Simulation summary

Rb2(NH2)Cl (R-3m) was studied in r2SCAN+rVV10, where its formation energy per atom equals -0.8 eV per atom.

the platinum aluminum oxide Pt3AlO2 (R-3m) was studied in r2SCAN meta-GGA, where its formation energy per atom equals -1.3 eV per atom.

the copper phosphide CuP3 (R3m) (spin polarisation off) was studied in r2SCAN+rVV10, where its formation energy per atom equals 0.1 eV per atom.

the iron cobalt boride Fe2Co2B (Cmcm) was studied in r2SCAN meta-GGA, where its formation energy per atom equals -0.1 eV per atom.

Within r2SCAN+rVV10, In2WO5(O2) (P4/nmm) is found to have a formation energy per atom of -1.6 eV per atom.

Within r2SCAN meta-GGA, Ag2CoGe2Te5 (Cm) is found to have a formation energy per atom of -0.1 eV per atom.

the molybdenum ruthenium boride Mo4RuB4 (C2/m) was studied in r2SCAN meta-GGA, where its formation energy per atom equals -0.4 eV per atom.

MgCu2Ag intermetallic (P4mm) was studied in r2SCAN meta-GGA, where its formation energy per atom equals -0.1 eV per atom.

Within r2SCAN+rVV10, InHfSbS5 (Pnma) is found to have a formation energy per atom of -1.0 eV per atom.

Within r2SCAN meta-GGA, the titanium silicide Ti7Si3 (P-1) is found to have a formation energy per atom of -0.6 eV per atom.

Within r2SCAN meta-GGA, Co3Cu5 intermetallic (R-3m) is found to have a formation energy per atom of 0.0 eV per atom.

Within HSE06 hybrid DFT, Y3MoN5 (Pnma) is found to have a formation energy per atom of -1.3 eV per atom.

Cr2InSi (P1) was studied in r2SCAN meta-GGA, where its formation energy per atom equals 0.0 eV per atom.

Within r2SCAN meta-GGA, the zinc gallium germanide Zn2Ga3Ge5 (P-42m) is found to have a formation energy per atom of 0.1 eV per atom.

the bismuth ruthenium fluoride BiRuF7 (Pnma) was studied in r2SCAN+rVV10, where its formation energy per atom equals -2.2 eV per atom.

Within r2SCAN meta-GGA, the tantalum rhenium boride TaReB (P-62m) is found to have a formation energy per atom of -0.6 eV per atom.

CoBTe3 (C2/m) was studied in r2SCAN+rVV10, where its formation energy per atom equals 0.1 eV per atom.

Within r2SCAN meta-GGA, the nickel copper telluride Ni3Cu3Te (P3) is found to have a formation energy per atom of 0.1 eV per atom.

Within r2SCAN+U, the niobium vanadium oxide NbV2O6 (Pca21) is found to have a formation energy per atom of -2.7 eV per atom.

Within r2SCAN+rVV10, the chromium molybdenum telluride CrMo5Te8 (P1) is found to have a formation energy per atom of -0.3 eV per atom.

W3SiN6 (P-31m) was studied in r2SCAN meta-GGA, where its formation energy per atom equals -0.7 eV per atom.

Within r2SCAN meta-GGA, CaBi2SiO6 (P21/c) is found to have a formation energy per atom of -2.3 eV per atom.

K2Na2Ba3SrIr12Ge12 (P4mm) was studied in r2SCAN meta-GGA, where its formation energy per atom equals -0.6 eV per atom.

MnFe6In3GaTiO18 (P3) was studied in r2SCAN+U, where its formation energy per atom equals -1.9 eV per atom.

Within r2SCAN meta-GGA, Sc4Pt5Si3 (Pm) is found to have a formation energy per atom of -1.2 eV per atom.

Within r2SCAN+U+rVV10, InGeF7 (Pnma) (no spin) is found to have a formation energy per atom of -2.7 eV per atom.

the indium molybdenum oxide In2MoO6 (P21/c) (spin polarisation off) was studied in r2SCAN meta-GGA, where its formation energy per atom equals -1.9 eV per atom.

RhSbTe (P213) was studied in r2SCAN meta-GGA, where its formation energy per atom equals -0.6 eV per atom.

the silver bismuth ruthenium oxide AgBiRuO4 (P-1) was studied in r2SCAN+rVV10, where its formation energy per atom equals -0.9 eV per atom.

Within r2SCAN meta-GGA, the manganese iron nickel germanide Mn2Fe3NiGe2 (P-4m2) is found to have a formation energy per atom of -0.1 eV per atom.

Co5Ni intermetallic (P-3m1) was studied in r2SCAN meta-GGA, where its formation energy per atom equals 0.0 eV per atom.

Within r2SCAN+rVV10, Co2NiGa2 intermetallic (I4/mmm) is found to have a formation energy per atom of -0.2 eV per atom.